Computed values

Rb2HfCl4Br2 in I4/mmm / r²SCAN / average high-frequency dielectric constant: 2.890 / directionally averaged long-wavelength refractive index: 1.700 / Δn (n$_{e}$ − n$_{o}$): 0.042